Calculated properties

* Cd3Ni4Si3 (Pm), +2.4% biaxial strain in the (100) plane: DFT (PBEsol) lattice constant a 5.346 Å, lattice constant b 3.979 Å, lattice constant c 6.981 Å, density 7.339 g/cm³, mean distance to the nearest neighbour 2.410 Å, shortest distance from Cd to its first shell of neighbours 2.580 Å
* rubidium chloride (Pm-3m), -0.5% biaxial strain in the (110) plane: DFT (PBE) electron effective mass 0.37 m_e [observed: unstrained RbCl (phase not stated): electron mass = 1.03 m_e (polaron mass, at 5 K or lower, cyclotron resonance)]
* ordered Sn0.125Si0.875 (R3m): DFT (r2SCAN) volume 21.7 Å³/atom
* Y2Sc5N7 (Immm), +3% shear strain between [010] and [001]: DFT (PBEsol) mean distance to the nearest neighbour 2.254 Å, shortest distance from Sc to its first shell of neighbours 2.218 Å, longest distance from Sc to its first shell of neighbours 2.326 Å